## aqueous conversion of [Sr(H2PO4)(H2O)7]⁺ (square antiprismatic, singlet, ligand bound by 1 phosphoryl O, protonated at phosphoryl O ×2) to [Sr(H2PO4)(H2O)8]⁺ (tricapped trigonal prismatic, singlet, ligand bound by 1 phosphoryl OH, protonated at coordinated phosphoryl O and phosphoryl O), balanced by liquid water; ligand, in any protonation state: phosphate
r2SCAN-D4/SMD//B3LYP-D4 with no outer waters results
remark: not checked against measurements
standard Gibbs energy change at 25 °C: 20.6 kJ/mol

## aqueous conversion of [Ta(C2H4NO2)(OH)4] (distorted octahedral, singlet, ligand bound by 1 O on N and 1 carbonyl O, protonated at amide N) to [TaO(C2H4NO2)(OH)2(H2O)] (octahedral, singlet, ligand bound by 1 O on N and 1 carbonyl O, protonated at amide N), balanced by liquid water; ligand, in any protonation state: acetohydroxamate
PBE0-D3(BJ)/SMD//B3LYP-D4 with no outer waters results
remark: not checked against measurements
standard Gibbs energy change at 25 °C: 4.1 kJ/mol

## aqueous conversion of [La(NH3)(H2O)7]³⁺ (square antiprismatic, singlet) to [La(NH3)(H2O)9]³⁺ (bicapped square antiprismatic, singlet), stoichiometry completed with H₂O(l)
PBE0-D3(BJ)/SMD//B3LYP-D4 with no outer waters results
remark: not checked against measurements
standard Gibbs energy change at 25 °C: 28.0 kJ/mol

## aqueous conversion of [WO(O2)2(H2O)2] (distorted pentagonal bipyramidal, singlet, ligand bound by 4 O) to [WO(O2)2(H2O)] (pentagonal pyramidal, singlet, ligand bound by 4 O), balanced by liquid water; ligand, in any protonation state: peroxide
LC-ωPBE-D3(BJ)/SMD//B3LYP-D4 with no outer waters results
remark: not checked against measurements
standard Gibbs energy change at 25 °C: 10.7 kJ/mol

## aqueous conversion of [In(C2H3N3)2(H2O)4]³⁺ (octahedral, singlet, ligand bound by 2 ring N, protonated at ring N ×2) to [In(C2H3N3)2(H2O)5]³⁺ (pentagonal bipyramidal, singlet, ligand bound by 2 ring N, protonated at ring N ×2), balanced by liquid water; ligand, in any protonation state: 1,2,4-triazole
ωB97M-V/SMD//B3LYP-D4 with 12 explicit outer waters and a learned potential's vibrations results
remark: not checked against measurements; unsure by about 10 kJ/mol
standard Gibbs energy change at 25 °C: 5.0 kJ/mol

## aqueous conversion of [Cu(NH2OH)(OH)(H2O)3]⁺ (square pyramidal, doublet, ligand bound by 1 amine N, protonated at O on N) to [Cu(NH2OH)(OH)(H2O)4]⁺ (octahedral, doublet, ligand bound by 1 amine N, protonated at O on N), balanced by liquid water; ligand, in any protonation state: hydroxylamine
PBE0-D3(BJ)/SMD//B3LYP-D4 with no outer waters results
remark: not checked against measurements
standard Gibbs energy change at 25 °C: 4.3 kJ/mol

## aqueous conversion of [Si(C2O4)2(OH)(H2O)]⁻ (octahedral, singlet, ligand bound by 4 carboxyl O) to [Si(C2HO4)(C2O4)(OH)2]⁻ (trigonal bipyramidal, singlet, ligand bound by 3 carboxyl O, protonated at carboxyl O), balanced by liquid water; ligand, in any protonation state: oxalate
r2SCAN-D4/SMD//B3LYP-D4 with no outer waters results
remark: not checked against measurements
standard Gibbs energy change at 25 °C: 9.0 kJ/mol

## aqueous conversion of [Cd(C6H5N3)(H2O)5]²⁺ (octahedral, singlet, ligand bound by 1 ring N, protonated at ring N) to [Cd(C6H5N3)(H2O)6]²⁺ (pentagonal bipyramidal, singlet, ligand bound by 1 ring N, protonated at ring N), balanced by liquid water; ligand, in any protonation state: benzotriazole
LC-ωPBE-D3(BJ)/SMD//B3LYP-D4 with no outer waters results
remark: not checked against measurements
standard Gibbs energy change at 25 °C: 21.1 kJ/mol

## aqueous conversion of [Cu(C2H8N2)(H2O)3]²⁺ (square pyramidal, doublet, ligand bound by 2 amine N) to [Cu(C2H8N2)(H2O)2]²⁺ (square planar, doublet, ligand bound by 2 amine N), balanced by liquid water; ligand, in any protonation state: ethylenediamine
LC-ωPBE-D3(BJ)/SMD//B3LYP-D4 with no outer waters results
remark: not checked against measurements
standard Gibbs energy change at 25 °C: 10.3 kJ/mol

## the aqueous conversion of [VO(C3H2O4)(OH)(H2O)2] (distorted octahedral, singlet, ligand bound by 2 carboxyl O) to [VO2(C3H3O4)(H2O)2] (trigonal bipyramidal, singlet, ligand bound by 1 carboxyl O, protonated at carboxyl O), balanced by liquid water; ligand, in any protonation state: malonate
ωB97M-V/SMD//B3LYP-D4 with no outer waters results
remark: not checked against measurements
standard Gibbs energy change at 25 °C: 4.2 kJ/mol

## aqueous conversion of [HfF(OH)4(H2O)]⁻ (octahedral, singlet) to [HfF(OH)4(H2O)2]⁻ (pentagonal bipyramidal, singlet), stoichiometry completed with H₂O(l)
r2SCAN-D4/SMD//B3LYP-D4 with no outer waters results
remark: not checked against measurements
standard Gibbs energy change at 25 °C: 29.2 kJ/mol

## aqueous conversion of [Co(H3SiO4)(OH)(H2O)4] (octahedral, quartet, ligand bound by 1 O, protonated at O ×3) to [Co(H3SiO4)(OH)(H2O)3] (trigonal bipyramidal, quartet, ligand bound by 1 O, protonated at O ×3), balanced by liquid water; ligand, in any protonation state: silicate
r2SCAN-D4/SMD//B3LYP-D4 with no outer waters results
remark: not checked against measurements
standard Gibbs energy change at 25 °C: 6.0 kJ/mol

## aqueous conversion of [Mn(H2PO4)(H2O)5]⁺ (octahedral, sextet, ligand bound by 1 phosphoryl O, protonated at phosphoryl O ×2) to [Mn(H2PO4)(H2O)4]⁺ (trigonal bipyramidal, sextet, ligand bound by 1 phosphoryl O, protonated at phosphoryl O ×2), balanced by liquid water; ligand, in any protonation state: phosphate
LC-ωPBE-D3(BJ)/SMD//B3LYP-D4 with no outer waters results
remark: not checked against measurements
standard Gibbs energy change at 25 °C: 13.4 kJ/mol

## aqueous conversion of [Cu(CHN4)(H2O)4]⁺ (square pyramidal, doublet, ligand bound by 1 ring N) to [Cu(CHN4)(H2O)5]⁺ (octahedral, doublet, ligand bound by 1 ring N), balanced by liquid water; ligand, in any protonation state: tetrazolate
r2SCAN-D4/SMD//B3LYP-D4 with no outer waters results
remark: not checked against measurements
standard Gibbs energy change at 25 °C: 2.8 kJ/mol

## aqueous conversion of [Bi(C3H4N2)(OH)(H2O)4]²⁺ (pentagonal pyramidal, singlet, ligand bound by 1 ring N, protonated at ring N) to [Bi(C3H4N2)(OH)(H2O)5]²⁺ (pentagonal bipyramidal, singlet, ligand bound by 1 ring N, protonated at ring N), balanced by liquid water; ligand, in any protonation state: pyrazole
ωB97M-V/SMD//B3LYP-D4 with no outer waters results
remark: not checked against measurements
standard Gibbs energy change at 25 °C: 4.4 kJ/mol

## aqueous conversion of [Sn(C2H3N3)(OH)(H2O)2]⁺ (seesaw, singlet, ligand bound by 1 ring N, protonated at ring N) to [Sn(C2H3N3)(OH)(H2O)3]⁺ (square pyramidal, singlet, ligand bound by 1 ring N, protonated at ring N), balanced by liquid water; ligand, in any protonation state: 1,2,4-triazole
ωB97M-V/SMD//B3LYP-D4 with 12 explicit outer waters and a learned potential's vibrations results
remark: not checked against measurements; unsure by about 10 kJ/mol
standard Gibbs energy change at 25 °C: 2.0 kJ/mol

## the aqueous conversion of [Fe(OH)3(H2O)3] (distorted octahedral, sextet) to [Fe(OH)3(H2O)] (tetrahedral, sextet), balanced by liquid water
ωB97M-V/SMD//B3LYP-D4 with no outer waters results
remark: not checked against measurements
standard Gibbs energy change at 25 °C: -15.1 kJ/mol

## process [GaF₂(OH)(H₂O)₃](aq) → [GaF₂(OH)(H₂O)₂](aq) (octahedral singlet to trigonal bipyramidal singlet), stoichiometry completed with H₂O(l)
PBE0-D3(BJ)/SMD//B3LYP-D4 with no outer waters results
remark: not checked against measurements
standard Gibbs energy change at 25 °C: -13.7 kJ/mol

## aqueous conversion of [Bi(C3H4N2)(H2O)7]³⁺ (square antiprismatic, singlet, ligand bound by 1 ring N, protonated at ring N) to [Bi(C3H4N2)(H2O)8]³⁺ (tricapped trigonal prismatic, singlet, ligand bound by 1 ring N, protonated at ring N), balanced by liquid water; ligand, in any protonation state: pyrazole
ωB97M-V/SMD//B3LYP-D4 with 12 explicit outer waters and a learned potential's vibrations results
remark: not checked against measurements; unsure by about 10 kJ/mol
standard Gibbs energy change at 25 °C: 27.0 kJ/mol

## the aqueous conversion of [TaO(C2HO4)(C2O4)(H2O)2] (pentagonal bipyramidal, singlet, ligand bound by 4 carboxyl O, protonated at carboxyl O) to [Ta(C2O4)2(OH)(H2O)2] (pentagonal bipyramidal, singlet, ligand bound by 4 carboxyl O), balanced by liquid water; ligand, in any protonation state: oxalate
PBE0-D3(BJ)/SMD//B3LYP-D4 with no outer waters results
remark: not checked against measurements
standard Gibbs energy change at 25 °C: -7.4 kJ/mol

## aqueous conversion of [RuO2F3(H2O)]⁻ (distorted octahedral, triplet) to [RuO2F3]⁻ (trigonal bipyramidal, triplet), stoichiometry completed with H₂O(l)
PBE0-D3(BJ)/SMD//B3LYP-D4 with no outer waters results
remark: not checked against measurements
standard Gibbs energy change at 25 °C: -16.7 kJ/mol

## aqueous conversion of [MoO2(C2H4NO2)(OH)(H2O)] (distorted octahedral, singlet, ligand bound by 1 amine N and 1 carboxyl O) to [MoO3(C2H5NO2)] (tetrahedral, singlet, ligand bound by 1 carboxyl O, protonated at amine N), balanced by liquid water; ligand, in any protonation state: glycinate
ωB97M-V/SMD//B3LYP-D4 with no outer waters results
remark: not checked against measurements
standard Gibbs energy change at 25 °C: 3.4 kJ/mol

## aqueous conversion of [VO2(C2H4NO2)(H2O)] (trigonal bipyramidal, singlet, ligand bound by 1 amine N and 1 carboxyl O) to [VO2(C2H5NO2)(OH)] (tetrahedral, singlet, ligand bound by 1 carboxyl O, protonated at amine N), balanced by liquid water; ligand, in any protonation state: glycinate
ωB97M-V/SMD//B3LYP-D4 with 12 explicit outer waters and a learned potential's vibrations results
remark: not checked against measurements; unsure by about 10 kJ/mol
standard Gibbs energy change at 25 °C: 9.0 kJ/mol

## the aqueous conversion of [Mg(C2H6O7P2)(H2O)4] (octahedral, singlet, ligand bound by 2 phosphoryl O, protonated at alcohol O and phosphoryl O ×2) to [Mg(C2H6O7P2)(H2O)3] (octahedral, singlet, ligand bound by 1 alcohol OH and 2 phosphoryl O, protonated at coordinated alcohol O and phosphoryl O ×2), balanced by liquid water; ligand, in any protonation state: 1-hydroxyethane-1,1-diphosphonate
ωB97M-V/SMD//B3LYP-D4 with no outer waters results
remark: not checked against measurements
standard Gibbs energy change at 25 °C: 5.9 kJ/mol

## the aqueous conversion of [Sr(C2H4O7P2)(H2O)5]²⁻ (distorted square antiprismatic, singlet, ligand bound by 1 alcohol OH and 2 phosphoryl O, protonated at coordinated alcohol O) to [Sr(C2H5O7P2)(OH)(H2O)6]²⁻ (square antiprismatic, singlet, ligand bound by 1 phosphoryl O, protonated at alcohol O and phosphoryl O), balanced by liquid water; ligand, in any protonation state: 1-hydroxyethane-1,1-diphosphonate
r2SCAN-D4/SMD//B3LYP-D4 with no outer waters results
remark: not checked against measurements
standard Gibbs energy change at 25 °C: 28.0 kJ/mol

## aqueous conversion of [Fe(C4H3O6)(H2O)3] (octahedral, sextet, ligand bound by 1 alcohol O and 2 carboxyl O, protonated at alcohol O) to [Fe(C4H4O6)(OH)(H2O)4] (octahedral, sextet, ligand bound by 1 carboxyl O, protonated at alcohol O ×2), balanced by liquid water; ligand, in any protonation state: L-tartrate
PBE0-D3(BJ)/SMD//B3LYP-D4 with no outer waters results
remark: not checked against measurements
standard Gibbs energy change at 25 °C: 30.6 kJ/mol

## the aqueous conversion of [Ti(SO4)2(H2O)4] (pentagonal bipyramidal, singlet, ligand bound by 3 sulfuryl O) to [Ti(SO4)2(H2O)4] (octahedral, singlet, ligand bound by 2 sulfuryl O), ligand, in any protonation state: sulfate
LC-ωPBE-D3(BJ)/SMD//B3LYP-D4 with no outer waters results
remark: not checked against measurements
standard Gibbs energy change at 25 °C: -0.8 kJ/mol

## aqueous conversion of [Ru(C6H15NO3)(H2O)3]³⁺ (octahedral, doublet, ligand bound by 2 alcohol OH and 1 amine N, protonated at alcohol O and coordinated alcohol O ×2) to [Ru(C6H16NO3)(OH)(H2O)4]³⁺ (octahedral, doublet, ligand bound by 1 alcohol OH, protonated at alcohol O ×2, amine N and coordinated alcohol O), balanced by liquid water; ligand, in any protonation state: triethanolamine
r2SCAN-D4/SMD//B3LYP-D4 with no outer waters results
remark: not checked against measurements
standard Gibbs energy change at 25 °C: 34.1 kJ/mol

## aqueous conversion of [CoF2(H2O)4]⁺ (octahedral, singlet) to [CoF2(H2O)4]⁺ (octahedral, quintet)
ωB97M-V/SMD//B3LYP-D4 with 12 explicit outer waters and a learned potential's vibrations results
remark: not checked against measurements; unsure by about 10 kJ/mol
standard Gibbs energy change at 25 °C: 22.0 kJ/mol

## the aqueous conversion of [TeO(C6H4O2)(OH)3]⁻ (octahedral, singlet, ligand bound by 2 phenolic O) to [TeO(C6H5O2)(OH)4]⁻ (octahedral, singlet, ligand bound by 1 phenolic O, protonated at phenolic O), balanced by liquid water; ligand, in any protonation state: catecholate
LC-ωPBE-D3(BJ)/SMD//B3LYP-D4 with no outer waters results
remark: not checked against measurements
standard Gibbs energy change at 25 °C: 28.9 kJ/mol

## aqueous conversion of [Ni(C4H5O6)(H2O)4]⁺ (octahedral, triplet, ligand bound by 1 alcohol OH and 1 carboxyl O, protonated at alcohol O, carboxyl O and coordinated alcohol O) to [Ni(C4H5O6)(H2O)5]⁺ (octahedral, triplet, ligand bound by 1 carboxyl O, protonated at alcohol O ×2 and carboxyl O), balanced by liquid water; ligand, in any protonation state: L-tartrate
PBE0-D3(BJ)/SMD//B3LYP-D4 with no outer waters results
remark: not checked against measurements
standard Gibbs energy change at 25 °C: 8.3 kJ/mol

## aqueous conversion of [Sr(C2O4)(H2O)6] (square antiprismatic, singlet, ligand bound by 2 carboxyl O) to [Sr(C2O4)(H2O)7] (square antiprismatic, singlet, ligand bound by 1 carboxyl O), balanced by liquid water; ligand, in any protonation state: oxalate
r2SCAN-D4/SMD//B3LYP-D4 with no outer waters results
remark: not checked against measurements
standard Gibbs energy change at 25 °C: 9.1 kJ/mol